formula, space group, case, method, remark, result
HgZnH3F, No. 38, -, PBE+D3, -, mh* (harmonic average over directions) 0.493 mₑ
ordered Cs0.5Li0.5TaO3, No. 25, -, DFT (PBE), -, mh* (harmonic average over directions) 1.451 mₑ
ordered MgS0.5Se0.5, No. 123, +0.75% [110] uniaxial strain, WC, -, mh* (harmonic average over directions) 0.409 mₑ
ordered In0.25Al0.75P0.5As0.5, No. 6, ε_biax = +1.6% in the (001) plane, PBE+D3(BJ), -, mh* (harmonic average over directions) 0.218 mₑ; energy difference ΔE with respect to the unstrained lattice 5.640 meV/atom; half-trace of the in-plane stress tensor (compression negative) 2.425 GPa
AlGe2TaO6, No. 123, -, DFT (PBEsol), doubtful, mh* (harmonic average over directions) 0.443 mₑ
double perovskite MoCaBa2O6, -, -, SCAN, doubtful, mh* (harmonic average over directions) 1.862 mₑ
AgLiTa2O6, Cmmm, at 3 GPa, DFT (PBE), -, mh* (harmonic average over directions) 0.866 mₑ
Ba2PbSn3O9, P4/mmm, at 5 GPa, mBJ, doubtful, mh* (harmonic average over directions) 1.605 mₑ
ordered Hf0.25Zr0.5Ti0.25O2, No. 121, +1.6% [001] uniaxial strain, r2SCAN meta-GGA, -, mh* (harmonic average over directions) 1.742 mₑ
Ti2LaKO6, No. 123, ε_biax = +1% in the (001) plane, DFT-LDA, doubtful, mh* (harmonic average over directions) 1.165 mₑ
Ba3SrO2Br4, Cm, -, DFT (PBE), doubtful, mh* (harmonic average over directions) 2.622 mₑ
MgAg2GeS4, No. 40, -, mBJ, -, mh* (harmonic average over directions) 0.643 mₑ